Computed values

HSE06 run on B2NbV (space group No. 38) finished: enthalpy of formation = -0.91 eV per atom